Computed values

* hcp cadmium, at 1.5 GPa: r²SCAN density of states within about 0.2 eV of the Fermi energy 0.200 states/eV per atom, Fermi-surface average of v_F 15.15 10⁵ m/s, Drude plasma energy ħω_p averaged over directions 8.080 eV, in-plane Drude plasma frequency 7.914 eV, ħω_p,c 8.403 eV, (ρλ)_avg over directions 12.19 10⁻¹⁶ Ω m²
* NbNiAl2 [No. 59], on the lattice of NbNiCu2: r²SCAN density of states within about 0.2 eV of the Fermi energy 0.598 states/eV per atom
* Pd2Si3 [No. 194], -1.2% uniaxial strain along [0001]: LDA density of states within about 0.2 eV of the Fermi energy 0.267 states/eV per atom, strain-induced change in total energy 1.543 meV per atom, tension-positive uniaxial stress -2.779 GPa
* CaCu2Ga3 [P6/mmm]: HISS density of states within about 0.2 eV of the Fermi energy 0.237 states/eV per atom
* Ag2ScPd2 [No. 12]: WC density of states within about 0.2 eV of the Fermi energy 0.507 states/eV per atom
* Hf2RuCu [No. 123]: HSE06 density of states within about 0.2 eV of the Fermi energy 0.539 states/eV per atom, Fermi-surface average of v_F 3.942 10⁵ m/s
* MgNi2Al [No. 225]: rSCAN density of states within about 0.2 eV of the Fermi energy 0.578 states/eV per atom, Fermi-surface average of v_F 5.728 10⁵ m/s
* MgZr2Rh [P4mm], at 1.5 GPa: PBEsol density of states within about 0.2 eV of the Fermi energy 0.485 states/eV per atom, Fermi-surface average of v_F 4.073 10⁵ m/s
* SrAlF6 [Fm-3m], +3.6% biaxial strain in the (001) plane, other dimensions held: r²SCAN density of states within about 0.2 eV of the Fermi energy 1.774 states/eV per atom, strain-induced change in total energy 18.17 meV per atom, average in-plane stress (tensile positive) 3.768 GPa
* MgZn2Sb2 [P-3m1]: PBEsol density of states within about 0.2 eV of the Fermi energy 0.186 states/eV per atom
* VMoNbS6 [No. 8], -2% biaxial strain in the (001) plane: rVV10 density of states within about 0.2 eV of the Fermi energy 0.346 states/eV per atom, strain-induced change in total energy 10.62 meV per atom, average in-plane stress (tensile positive) -4.857 GPa
* Y2AgSn [Fm-3m]: HSE06 density of states within about 0.2 eV of the Fermi energy 0.593 states/eV per atom, Fermi-surface average of v_F 3.701 10⁵ m/s